Calculated properties

When the reaction Hf* + F* + HCl(g) → HfCl* + HF(g) at the added Hf atom (originally bonded to 6 F) on HfF$_{4}$(100) with an extra HfF$_{4}$ formula unit (surface area of 1.52 nm² per cell) is calculated with r2SCAN+rVV10 (remark: not checked against measurements), the reaction energy of ligand uptake is 0.26 eV.